Computed values

compound & system & method & remark & infrared intensity (per cell, field normal to the surface) [km/mol] \\
\hline
α-cristobalite SiO2(101) surface with 4.9 single silanol groups per nm² & band of the Si-O stretch of O bonded to Hf and Si (mixed with the Hf-O stretch of O bonded to Hf and Si; one mode per cell) at the reacting site after the step Hf-O-H* + Hf(NMe2)4 → Hf-O-Hf(NMe2)3* + HNMe2 (earlier: HfCl4 binds at O-H and loses Cl as HCl, then H2O replaces the grafted group's Cl with OH, releasing HCl (three times)), 1.6 nm² cell & r2SCAN+rVV10 & not checked against measurements; the product may have lower forms & 290 \\
fully passivated Si(100)-2×1 with one OH on each dimer atom along one side of the row and one H on each along the other & band of the O-H stretch of OH bonded to Si (one mode per cell) at the reacting site before the step O-H* + O-MoO2Cl* → (O)2MoO2* + HCl (earlier: MoO2Cl2 binds at O-H and loses Cl as HCl), 1.2 nm² cell & r2SCAN+rVV10 & not checked against measurements & 16 \\
β-Si3N4(0001) with 6.0 NH2 and 6.0 NH per nm² & band of the wag of NH2 bonded to Hf and Si (mixed with the Si-N stretch of NH2 bonded to Hf and Si; the 2nd highest in wavenumber of 3 such; one mode per cell) at the reacting site after the step N-HfCl3* + N2H4 → N-HfCl2(NHNH2)* + HCl (earlier: HfCl4 binds at N-H and loses Cl as HCl), 1.5 nm² cell & PBEsol & not checked against measurements; the product may have lower forms & 18 \\